DFT results

Crystal	System	Functional	Remark	Result
Cl-elimination step SiCl₃N(C(CH₃)(NCH₃))(CH₃)(ad) → SiCl₂N(C(CH₃)(NCH₃))(CH₃)(ad) + Cl(ad) on the Co/Si termination of CoSi₂(110)	-	harmonic transition-state theory on rev-vdW-DF2	this method missed its lab check on barriers; the saddle is mainly another motion than the bond's breaking	log10 of the site-normalized backward rate constant in s⁻¹ at unit coverages, 300 °C -3.7; log10 of the reactive sticking probability at 300 °C -5.3
reaction Ru(dmbd)* → Ru(CH3C(CH)C(CH2)CH3)* + H* on Ru/Si-terminated CsCl-type RuSi(110) precovered with 14.4 Si per nm²	0.97 nm² cell, dmbd: 2,3-dimethylbutadiene	harmonic transition-state theory on r²SCAN+rVV10//rev-vdW-DF2	the same calculation in rev-vdW-DF2 missed its lab check on clean surfaces' barriers; the surface itself rearranges; an adsorbed state may be short-lived; the barrier may be too high, as the path starts above the reactants' lowest state; the layer rearranges into a higher form than its reference, and a lower one may exist; the barrier may be too low, as DFT didn't follow the whole path	log10 of the site-normalized backward rate constant in s⁻¹ at unit coverages, 300 °C 0.7
the reaction CH3CHCH2* → CH2CHCH2* + H* on Si-terminated PtSi(011) (axes b < a < c) precovered with 15.8 Si per nm²	1.58 nm² cell	harmonic transition-state theory on r²SCAN+rVV10//rev-vdW-DF2	the same calculation in rev-vdW-DF2 missed its lab check on clean surfaces' barriers; the surface itself rearranges; the layer rearranges into a lower form than its reference; an adsorbed state may be short-lived; the barrier may be too high, as the path starts above the reactants' lowest state; the search may have missed a lower arrangement of the layer	log10 of the site-normalized backward rate constant in s⁻¹ at unit coverages, 300 °C -1.9
BHOC(CH₃)(CHC(CH₃)(O))* → BOC(CH₃)(CHC(CH₃)(O))* + H* on Rh(100)	-	harmonic transition-state theory on r²SCAN+rVV10//rev-vdW-DF2	the same calculation in rev-vdW-DF2 missed its lab check on barriers	log10 of the site-normalized backward rate constant in s⁻¹ at unit coverages, 300 °C 4.9
O loss from adsorbed HCOOH to give CHOH* and O* on Ru(0001) after preadsorption of 1.3 C5H5 per nm²	slab area 1.59 × 10⁻¹⁴ cm² per cell	harmonic transition-state theory on r²SCAN+rVV10//rev-vdW-DF2	the same calculation in rev-vdW-DF2 missed its lab check on clean surfaces' barriers; an adsorbed state may be short-lived	log10 of the site-normalized backward rate constant in s⁻¹ at unit coverages, 300 °C -0.2
reaction Ir(Me-amd)(CO)* → Ir(Me-amd)* + CO* on Si-terminated IrSi(011) (axes b < a < c) precovered with 15.3 Si per nm²	1.57 nm² cell, Me-amd: N,N'-dimethylacetamidinate	harmonic transition-state theory on r²SCAN+rVV10//rev-vdW-DF2	the same calculation in rev-vdW-DF2 missed its lab check on clean surfaces' barriers; the surface itself rearranges; the layer rearranges into a higher form than its reference, and a lower one may exist; the layer is metastable	log10 of the site-normalized backward rate constant in s⁻¹ at unit coverages, 300 °C 3.5
the reaction SiHI2* → SiI2* + H* on Si-terminated Mo3Si(110) precovered with 14.8 N per nm²	1.35 nm² cell	harmonic transition-state theory on r²SCAN+rVV10//rev-vdW-DF2	the same calculation in rev-vdW-DF2 missed its lab check on clean surfaces' barriers; the surface itself rearranges; the layer rearranges into a lower form than its reference; the layer has a lower arrangement that the search missed; counts from the reactant's rearranged layer; the top may be too high, as its layer is in a higher form than the reactant's; may include a further rebuilding of the surface; the products may have a lower form, or attract	log10 of the site-normalized backward rate constant in s⁻¹ at unit coverages, 300 °C 13.1
the reaction SiH3CH3* → SiH2CH3* + H* on Si-terminated tetragonal MoSi2(112) precovered with 4.0 N(CH3)2 per nm²	1.24 nm² cell	harmonic transition-state theory on RPBE//rev-vdW-DF2	the barrier may be too high, as the path starts above the reactants' lowest state; the saddle has no imaginary mode on a rigid slab; the barrier may be too low, as DFT didn't follow the whole path	log10 of the site-normalized backward rate constant in s⁻¹ at unit coverages, 300 °C -0.5; log10 γ (reaction probability per gas-phase collision with the surface, no blocking by the layer, 300 °C) -22.1
Si₃H₈* dissociating to SiH₃SiHSiH₃* + H* on Ni/Si-terminated NiSi(111) at 1.3 iPr-amd/nm²	1.54 nm² cell, iPr-amd: N,N'-diisopropylacetamidinate	harmonic transition-state theory on rev-vdW-DF2	this method missed its lab check on clean surfaces' barriers; an adsorbed state may be short-lived; a lower path, on which other bonds change too, may exist	log10 of the site-normalized backward rate constant in s⁻¹ at unit coverages, 300 °C -0.6
dissociation of adsorbed RuH(PF₃) into adsorbed Ru(PF₃) and H on the Al/Ru-terminated RuAl(110) surface	-	harmonic transition-state theory on rev-vdW-DF2	this method missed its lab check on barriers; the barrier may be far too high, as the path may not begin at the reactant's lowest pose	log10 of the site-normalized backward rate constant in s⁻¹ at unit coverages, 300 °C 11.3
reaction Hf(NH2)Cp2* → HfCp2(NH)* + H* on Hf/N-terminated HfN(100)	-	harmonic transition-state theory on r²SCAN+rVV10//rev-vdW-DF2	the same calculation in rev-vdW-DF2 missed its lab check on barriers; an adsorbate's ring lies on the surface, and has nearly left its metal	log10 of the site-normalized backward rate constant in s⁻¹ at unit coverages, 300 °C -2.6
the reaction SiH3Cl* → SiH2Cl* + H* on Co/Si-terminated CoSi(100) precovered with 8.5 Cl per nm²	1.17 nm² cell	harmonic transition-state theory on optB88-vdW//rev-vdW-DF2	the same calculation in rev-vdW-DF2 missed its lab check on clean surfaces' barriers; the surface itself rearranges; the layer rearranges into a higher form than its reference, and a lower one may exist	log10 of the site-normalized backward rate constant in s⁻¹ at unit coverages, 300 °C 10.2